Calculated properties

| Formula | Space group | Case | Functional | Remark | Result |
|---|---|---|---|---|---|
| AlN (aluminium nitride) | - | Pt_Al, charge-state-specific ground-state geometry | DFT-HSE06 | not checked against measurements | transition level above the valence band top at a hydrostatic volume change of -1.5% (+1/0) 1.684 eV; transition level above the valence band top at a hydrostatic volume change of +1.5% (+1/0) 1.596 eV; transition level above the valence band top at -2% biaxial strain in the (001) plane (+1/0) 1.604 eV; transition level above the valence band top at +2% biaxial strain in the (001) plane (+1/0) 1.660 eV; transition level above the valence band top at -1% strain under uniaxial stress along [100] in the most favourable orientation (+1/0) 1.638 eV; transition level above the valence band top at +1% strain under uniaxial stress along [100] in the most favourable orientation (+1/0) 1.641 eV |
| MgO (magnesium monoxide) | - | V_O, charge-state-specific ground-state geometry | DFT-HSE06 | the supercell may bias an open shell's anisotropy; not checked against measurements | transition level above the valence band top at a hydrostatic volume change of -1.5% (+1/0) 3.772 eV; transition level above the valence band top at a hydrostatic volume change of +1.5% (+1/0) 3.782 eV; transition level above the valence band top at -2% biaxial strain in the (001) plane (+1/0) 3.711 eV; transition level above the valence band top at +2% biaxial strain in the (001) plane (+1/0) 3.752 eV; transition level above the valence band top at -1% strain under uniaxial stress along [110] (+1/0) 3.743 eV; transition level above the valence band top at +1% strain under uniaxial stress along [110] (+1/0) 3.735 eV |
| HfZrO4 (hafnium zirconate) | Pc | W_Hf–H_i complex, atomically ordered alloy, global-minimum geometry for each charge state q | DFT-HSE06 | the supercell may bias an open shell's anisotropy; not checked against measurements | transition level above the valence band top at a hydrostatic volume change of -1.5% (0/-1) 4.259 eV; transition level above the valence band top at a hydrostatic volume change of +1.5% (0/-1) 4.053 eV; transition level above the valence band top at -2% biaxial strain in the (001) plane (0/-1) 4.090 eV; transition level above the valence band top at +2% biaxial strain in the (001) plane (0/-1) 4.129 eV; transition level above the valence band top at -1% strain under uniaxial stress along [100] (0/-1) 4.134 eV; transition level above the valence band top at +1% strain under uniaxial stress along [100] (0/-1) 4.175 eV |
| monoclinic zirconium(IV) oxide | P21/c | V_O–H_i complex, charge-state-specific ground-state geometry | DFT-HSE06 | the supercell may bias an open shell's anisotropy; not checked against measurements | transition level above the valence band top at a hydrostatic volume change of -1.5% (-1/-2) 5.152 eV; transition level above the valence band top at a hydrostatic volume change of +1.5% (-1/-2) 5.109 eV; transition level above the valence band top at -2% biaxial strain in the (001) plane (-1/-2) 5.340 eV; transition level above the valence band top at +2% biaxial strain in the (001) plane (-1/-2) 4.963 eV; transition level above the valence band top at -1% strain under uniaxial stress along [100] (-1/-2) 5.150 eV; transition level above the valence band top at +1% strain under uniaxial stress along [100] (-1/-2) 5.095 eV |
| beta-trisilicon tetranitride | - | Ag_i, charge-state-specific ground-state geometry | DFT-HSE06 | the supercell may bias an open shell's anisotropy; not checked against measurements | transition level above the valence band top at a hydrostatic volume change of -1.5% (+1/0) 4.513 eV; transition level above the valence band top at a hydrostatic volume change of +1.5% (+1/0) 4.471 eV; transition level above the valence band top at -2% biaxial strain in the (001) plane (+1/0) 4.509 eV; transition level above the valence band top at +2% biaxial strain in the (001) plane (+1/0) 4.454 eV; transition level above the valence band top at -1% strain under uniaxial stress along [100] in the most favourable orientation (+1/0) 4.489 eV; transition level above the valence band top at +1% strain under uniaxial stress along [100] in the most favourable orientation (+1/0) 4.481 eV |
| baddeleyite-type hafnium(IV) oxide | - | N_O–Cu_i complex, charge-state-specific ground-state geometry | DFT-HSE06 | the supercell may bias an open shell's anisotropy; its two charges lie on unlike sites or axes; not checked against measurements | transition level above the valence band top at a hydrostatic volume change of -1.5% (+1/0) 2.253 eV; transition level above the valence band top at a hydrostatic volume change of +1.5% (+1/0) 2.251 eV; transition level above the valence band top at -2% biaxial strain in the (001) plane (+1/0) 2.196 eV; transition level above the valence band top at +2% biaxial strain in the (001) plane (+1/0) 2.302 eV; transition level above the valence band top at -1% strain under uniaxial stress along [100] (+1/0) 2.224 eV; transition level above the valence band top at +1% strain under uniaxial stress along [100] (+1/0) 2.266 eV |
| zinc-blende boron nitride | - | C_B–V_B complex, charge-state-specific ground-state geometry | DFT-HSE06 | not checked against measurements | transition level above the valence band top at a hydrostatic volume change of -1.5% (0/-1) 2.311 eV; transition level above the valence band top at a hydrostatic volume change of +1.5% (0/-1) 2.266 eV; transition level above the valence band top at -2% biaxial strain in the (001) plane in the most favourable orientation (0/-1) 2.204 eV; transition level above the valence band top at +2% biaxial strain in the (001) plane in the most favourable orientation (0/-1) 2.029 eV; transition level above the valence band top at -1% strain under uniaxial stress along [110] in the most favourable orientation (0/-1) 2.231 eV; transition level above the valence band top at +1% strain under uniaxial stress along [110] in the most favourable orientation (0/-1) 2.256 eV |
| low quartz (silicon(IV) oxide) | - | C_Si–F_O complex, charge-state-specific ground-state geometry | DFT-HSE06 | the supercell may bias an open shell's anisotropy; its two charges lie on unlike sites or axes; not checked against measurements | transition level above the valence band top at a hydrostatic volume change of -1.5% (+1/0) 5.048 eV; transition level above the valence band top at a hydrostatic volume change of +1.5% (+1/0) 4.940 eV; transition level above the valence band top at -2% biaxial strain in the (001) plane (+1/0) 5.172 eV; transition level above the valence band top at +2% biaxial strain in the (001) plane (+1/0) 4.809 eV; transition level above the valence band top at -1% strain under uniaxial stress along [100] in the most favourable orientation (+1/0) 5.060 eV; transition level above the valence band top at +1% strain under uniaxial stress along [100] in the most favourable orientation (+1/0) 4.951 eV |
| α-Al2O3 | R-3c | F on O's site next to Mg on Al's site, in its lowest form at each charge | DFT-HSE06 | the pair may not be bound; not checked against measurements | transition level above the valence band top at a hydrostatic volume change of -1.5% (0/-2) 8.065 eV; transition level above the valence band top at a hydrostatic volume change of +1.5% (0/-2) 7.910 eV; transition level above the valence band top at -2% biaxial strain in the (001) plane (0/-2) 8.095 eV; transition level above the valence band top at -1% strain under uniaxial stress along [100] in the most favourable orientation (0/-2) 8.010 eV; transition level above the valence band top at +1% strain under uniaxial stress along [100] in the most favourable orientation (0/-2) 7.924 eV |
| GaN (gallium mononitride) | - | V_Ga–H_i complex, charge-state-specific ground-state geometry | DFT-HSE06 | not checked against measurements | transition level above the valence band top at a hydrostatic volume change of -1.5% (-1/-2) 1.775 eV; transition level above the valence band top at a hydrostatic volume change of +1.5% (-1/-2) 1.770 eV; transition level above the valence band top at -2% biaxial strain in the (001) plane (-1/-2) 1.738 eV; transition level above the valence band top at +2% biaxial strain in the (001) plane (-1/-2) 1.663 eV; transition level above the valence band top at -1% strain under uniaxial stress along [100] in the most favourable orientation (-1/-2) 1.730 eV; transition level above the valence band top at +1% strain under uniaxial stress along [100] in the most favourable orientation (-1/-2) 1.733 eV |
| cubic scandium sesquioxide | - | F_O, charge-state-specific ground-state geometry | DFT-HSE06 | the supercell may bias an open shell's anisotropy; not checked against measurements | transition level above the valence band top at a hydrostatic volume change of -1.5% (0/-1) 5.429 eV; transition level above the valence band top at a hydrostatic volume change of +1.5% (0/-1) 5.314 eV; transition level above the valence band top at -2% biaxial strain in the (001) plane in the most favourable orientation (0/-1) 5.388 eV; transition level above the valence band top at +2% biaxial strain in the (001) plane in the most favourable orientation (0/-1) 5.196 eV; transition level above the valence band top at -1% strain under uniaxial stress along [110] in the most favourable orientation (0/-1) 5.362 eV; transition level above the valence band top at +1% strain under uniaxial stress along [110] in the most favourable orientation (0/-1) 5.326 eV |
| Si (elemental silicon) | - | Pt_Si, charge-state-specific ground-state geometry | DFT-HSE06 | - | transition level above the valence band top at a hydrostatic volume change of -1.5% (+2/+1) 0.053 eV; transition level above the valence band top at a hydrostatic volume change of +1.5% (+2/+1) 0.066 eV |
| wurtzite ZnO | P63mc | As on O's site, in its lowest form at each charge | DFT-HSE06 | not checked against measurements | transition level above the valence band top at a hydrostatic volume change of -1.5% (0/-1) 1.999 eV; transition level above the valence band top at a hydrostatic volume change of +1.5% (0/-1) 2.006 eV; transition level above the valence band top at -2% biaxial strain in the (001) plane (0/-1) 2.048 eV; transition level above the valence band top at +2% biaxial strain in the (001) plane (0/-1) 2.089 eV; transition level above the valence band top at -1% strain under uniaxial stress along [100] in the most favourable orientation (0/-1) 2.022 eV; transition level above the valence band top at +1% strain under uniaxial stress along [100] in the most favourable orientation (0/-1) 2.005 eV |
| β-Ga2O3 | C2/m | Li on Ga's site next to a vacancy of O, in its lowest form at each charge | DFT-HSE06 | the supercell may bias an open shell's anisotropy; not checked against measurements | transition level above the valence band top at a hydrostatic volume change of -1.5% (+2/+1) 0.605 eV; transition level above the valence band top at a hydrostatic volume change of +1.5% (+2/+1) 0.678 eV; transition level above the valence band top at -2% biaxial strain in the (001) plane (+2/+1) 0.537 eV; transition level above the valence band top at +2% biaxial strain in the (001) plane (+2/+1) 0.707 eV; transition level above the valence band top at -1% strain under uniaxial stress along [100] (+2/+1) 0.602 eV; transition level above the valence band top at +1% strain under uniaxial stress along [100] (+2/+1) 0.681 eV |
| zinc-blende SiGe | - | B_Ge–V_Si complex, atomically ordered alloy, global-minimum geometry for each charge state q | DFT-HSE06 | not checked against measurements | transition level above the valence band top at a hydrostatic volume change of -1.5% (+1/0) 0.128 eV; transition level above the valence band top at a hydrostatic volume change of +1.5% (+1/0) 0.198 eV; transition level above the valence band top at +2% biaxial strain in the (001) plane in the most favourable orientation (+1/0) 0.002 eV; transition level above the valence band top at -1% strain under uniaxial stress along [110] in the most favourable orientation (+1/0) 0.022 eV; transition level above the valence band top at +1% strain under uniaxial stress along [110] in the most favourable orientation (+1/0) 0.131 eV |
| C | Fd-3m | B on C's site next to B on C's site, in its lowest form at each charge | DFT-HSE06 | - | transition level above the valence band top at a hydrostatic volume change of -1.5% (0/-1) 1.325 eV; transition level above the valence band top at a hydrostatic volume change of +1.5% (0/-1) 1.365 eV; transition level above the valence band top at -2% biaxial strain in the (001) plane in the most favourable orientation (0/-1) 1.187 eV; transition level above the valence band top at +2% biaxial strain in the (001) plane in the most favourable orientation (0/-1) 1.163 eV; transition level above the valence band top at -1% strain under uniaxial stress along [110] in the most favourable orientation (0/-1) 1.294 eV; transition level above the valence band top at +1% strain under uniaxial stress along [110] in the most favourable orientation (0/-1) 1.297 eV |
| GaP (gallium monophosphide) | - | O_P, charge-state-specific ground-state geometry | DFT-HSE06 | not checked against measurements | transition level above the valence band top at a hydrostatic volume change of -1.5% (0/-1) 1.452 eV; transition level above the valence band top at a hydrostatic volume change of +1.5% (0/-1) 1.501 eV; transition level above the valence band top at -1% strain under uniaxial stress along [110] in the most favourable orientation (0/-1) 1.376 eV; transition level above the valence band top at +1% strain under uniaxial stress along [110] in the most favourable orientation (0/-1) 1.419 eV |
| cubic calcium difluoride | - | V_F, charge-state-specific ground-state geometry | DFT-HSE06 | the supercell may bias an open shell's anisotropy; not checked against measurements | transition level above the valence band top at a hydrostatic volume change of -1.5% (+1/0) 7.642 eV; transition level above the valence band top at a hydrostatic volume change of +1.5% (+1/0) 7.635 eV; transition level above the valence band top at -2% biaxial strain in the (001) plane (+1/0) 7.593 eV; transition level above the valence band top at +2% biaxial strain in the (001) plane (+1/0) 7.526 eV; transition level above the valence band top at -1% strain under uniaxial stress along [110] (+1/0) 7.632 eV; transition level above the valence band top at +1% strain under uniaxial stress along [110] (+1/0) 7.624 eV |
| Ge (germanium) | - | As_Ge–P_Ge complex, charge-state-specific ground-state geometry | DFT-HSE06 | the pair may not be bound | transition level above the valence band top at a hydrostatic volume change of -1.5% (+1/0) 0.337 eV; transition level above the valence band top at a hydrostatic volume change of +1.5% (+1/0) 0.351 eV; transition level above the valence band top at -2% biaxial strain in the (001) plane in the most favourable orientation (+1/0) 0.232 eV; transition level above the valence band top at +2% biaxial strain in the (001) plane in the most favourable orientation (+1/0) 0.177 eV; transition level above the valence band top at -1% strain under uniaxial stress along [110] in the most favourable orientation (+1/0) 0.272 eV; transition level above the valence band top at +1% strain under uniaxial stress along [110] in the most favourable orientation (+1/0) 0.306 eV |
| zinc-blende ZnS | - | V_S–V_S complex, charge-state-specific ground-state geometry | DFT-HSE06 | not checked against measurements | transition level above the valence band top at a hydrostatic volume change of -1.5% (+2/0) 1.696 eV; transition level above the valence band top at a hydrostatic volume change of +1.5% (+2/0) 1.944 eV; transition level above the valence band top at +2% biaxial strain in the (001) plane in the most favourable orientation (+2/0) 1.894 eV; transition level above the valence band top at +1% strain under uniaxial stress along [110] in the most favourable orientation (+2/0) 1.829 eV |
| 4H-carborundum | P63mc | Mg_Si, charge-state-specific ground-state geometry | DFT-HSE06 | not checked against measurements | transition level above the valence band top at a hydrostatic volume change of -1.5% (0/-1) 0.786 eV; transition level above the valence band top at a hydrostatic volume change of +1.5% (0/-1) 0.776 eV; transition level above the valence band top at -2% biaxial strain in the (001) plane (0/-1) 0.797 eV; transition level above the valence band top at +2% biaxial strain in the (001) plane (0/-1) 0.606 eV; transition level above the valence band top at -1% strain under uniaxial stress along [100] in the most favourable orientation (0/-1) 0.711 eV; transition level above the valence band top at +1% strain under uniaxial stress along [100] in the most favourable orientation (0/-1) 0.698 eV |
| InGaZnO4 | P2/m | Sn on In's site next to Zn on Ga's site, with its cations ordered, in its lowest form at each charge | DFT-HSE06 | the supercell may bias an open shell's anisotropy; not checked against measurements | transition level above the valence band top at a hydrostatic volume change of -1.5% (+1/0) 0.355 eV; transition level above the valence band top at a hydrostatic volume change of +1.5% (+1/0) 0.436 eV; transition level above the valence band top at -2% biaxial strain in the (001) plane (+1/0) 0.474 eV; transition level above the valence band top at +2% biaxial strain in the (001) plane (+1/0) 0.305 eV; transition level above the valence band top at -1% strain under uniaxial stress along [100] (+1/0) 0.392 eV; transition level above the valence band top at +1% strain under uniaxial stress along [100] (+1/0) 0.402 eV |
| cuprite red copper oxide | - | N_O, charge-state-specific ground-state geometry | DFT-HSE06 | the supercell may bias an open shell's anisotropy; not checked against measurements | transition level above the valence band top at a hydrostatic volume change of -1.5% (+1/0) 0.050 eV; transition level above the valence band top at a hydrostatic volume change of +1.5% (+1/0) 0.053 eV; transition level above the valence band top at -2% biaxial strain in the (001) plane in the most favourable orientation (+1/0) 0.041 eV; transition level above the valence band top at -1% strain under uniaxial stress along [110] in the most favourable orientation (+1/0) 0.030 eV; transition level above the valence band top at +1% strain under uniaxial stress along [110] in the most favourable orientation (+1/0) 0.035 eV |
| hexagonal lanthanum sesquioxide | P-3m1 | N_O, charge-state-specific ground-state geometry | DFT-HSE06 | the supercell may bias an open shell's anisotropy; its two charges lie on unlike sites or axes; not checked against measurements | transition level above the valence band top at a hydrostatic volume change of -1.5% (0/-1) 2.313 eV; transition level above the valence band top at a hydrostatic volume change of +1.5% (0/-1) 2.316 eV; transition level above the valence band top at -2% biaxial strain in the (001) plane (0/-1) 2.347 eV; transition level above the valence band top at +2% biaxial strain in the (001) plane (0/-1) 2.170 eV; transition level above the valence band top at -1% strain under uniaxial stress along [100] (0/-1) 2.287 eV; transition level above the valence band top at +1% strain under uniaxial stress along [100] (0/-1) 2.294 eV |